Calculated properties

orthorhombic Hg$_{3}$Te$_{4}$Zn (space group Cmmm) / WC / electronic DOS in a window of about ±0.2 eV centered on the Fermi energy: 0.424 states/eV per atom